- ilmenite-type CaPbO3 (R-3): r²SCAN electron band mass 0.38 m_e